1. Ta3NbAsN3 (space group Cm, no. 8): r²SCAN average distance from the N site to its 6 nearest neighbors 2.296 angstrom
2. TaNbAsN (space group Pc, no. 7): r²SCAN average distance from the N site to its 6 nearest neighbors 2.420 angstrom
3. In5PN2Sb2 (space group C2/m, no. 12): GGA-PBEsol average distance from the N site to its 6 nearest neighbors 2.458 angstrom
4. Ca4PNBr2 (space group P2/m, no. 10): r²SCAN average distance from the N site to its 6 nearest neighbors 2.543 angstrom